DFT results

1. L12 FePt₃, Ge on the Pt site, 1/24 substitution: DFT-r2SCAN (remark: not the ground state) substitution energy 0.08 eV